First-principles data

Within hybrid DFT (HSE06), CsCl-type CsBr (space group Pm-3m, cubic) is found to have a theoretical E_g (direct) of 5.51 eV. Experimentally, CsBr (Pm-3m) has a band gap of 7.5 eV (mean value).